{"formula": "B1 barium monotelluride(110)", "case": "19.7 Å film", "xc": "PBE", "VBM depth below vacuum [eV]": 3.94, "experiment": "BaTe (cubic, Fm-3m): ionisation energy 4.8 eV (298 K, photoelectric threshold)"}
{"formula": "gallium monosulfide", "case": "two-dimensional crystal", "xc": "PBE0@PBE", "VBM depth below vacuum [eV]": 7.09}